{"formula": "PdPt5", "sg": "C2/m", "case": "at 2.5 GPa", "xc": "SG4", "DOS within ~0.2 eV of EF [states/eV per atom]": 1.733}